## CuGaSi2O6 (R3)
HSE06 hybrid DFT results
computed band gap: 2.4 eV